Fm-3m ScB12(110) on Fm-3m ZrO2(110) by r²SCAN+rVV10 → minimum atom–atom distance between film and substrate 1.43 angstrom, dipole-induced potential shift at the interface 2.40 eV
Fm-3m Li2S(111) on Fm-3m Rb2PtCl6(111) by r²SCAN+rVV10 with HSE06 band edges → hole barrier from the film into the substrate 2.06 eV, electron barrier from the substrate into the film 3.36 eV
Si3Ge (112) [diamond structure (110)]/Ga2AsP (112) [zincblende (110)] stack by r²SCAN+rVV10 → interfacial work of separation 2.53 J/m^2, d_min across the interface 2.29 angstrom, dipole-induced energy shift at the interface 0.14 eV
Cmmm BiTi8O7(010) on Fddd RuAl2(001) by r²SCAN+rVV10 (remark: this method failed a lab check: work of separation) → interfacial work of separation 2.33 J/m^2